Calculations on orthorhombic PdMg₂O₄ (space group Cmmm) with r²SCAN yield a gap slope with pressure of -2.7 meV/GPa, a calculated gap slope with log volume of 0.32 eV, a calculated least direct gap slope with log volume of 0.32 eV and a hydrostatic bulk modulus of 121 GPa.
Calculations on tetragonal ThCaNa₂F₈ (space group I-4m2) with r²SCAN yield a mean Bader charge (Na) of 0.91 e, a mean Bader charge (Ca) of 1.70 e, a mean Bader charge (Th) of 3.01 e and a mean Bader charge (F) of -0.82 e.